{"compound": "Si: silicon with 3 P added and 4 Si removed, in charge state +1, structure 184d86", "method": "PBEsol", "ΔE vs. initial structure [eV]": -0.08}